{"formula": "Ta at the (10-11)[1-210] symmetric tilt grain boundary in hcp Ru", "case": "1.52 solute atoms per nm²", "xc": "r2SCAN", "remark": "this method missed its lab check", "segregation energy at the most stable site, relative to the most stable site in bulk Ru (negative = bound) [eV]": -0.37}